First-principles data

When F2 I1 K1 (P6_3/mmc, hexagonal) ((10-10) plane strained biaxially by -1.5%) is calculated with PET-MAD-S 1.6 (machine-learned potential), the V/N is 25.6 Å³ per atom.